formula  symmetry  functional  result
HNiO4Os  Pc, monoclinic  r2SCAN+U  transport spin polarization for the optimal current direction 0.0 %; maximum altermagnetic splitting ΔE_max 0.00 eV; average altermagnetic (AM) splitting of opposite-spin bands 0.000 eV; energy by which the lowest altermagnetic ordering is favored over its best non-AM competitor -27.0 meV per magnetic atom
Nb-V-Tc-Ga compound NbVTcGa  F-43m, cubic  DFT (r2SCAN)  maximum local magnetic moment 1.90 Bohr magnetons; magnetic polarization J 0.39 T; modulus of the electron spin polarization P(EF) 100 %; energy advantage of parallel spin alignment over the best alternative arrangement 160 meV per magnetic atom